LDA run on Pb3Sn5S2Se2Te4 (space group I4mm) (remark: doubtful: it includes the strain energy of another functional's geometry) finished: excess enthalpy over a mechanical mixture of P4mm Pb4SSeTe2 and P4mm Sn4SSeTe2 = -3.198 meV per atom
LDA run on Pb7SnS2Se2Te4 (space group I4mm) (remark: doubtful: it includes the strain energy of another functional's geometry) finished: excess enthalpy over a mechanical mixture of P4mm Pb4SSeTe2 and P4mm Sn4SSeTe2 = -2.871 meV per atom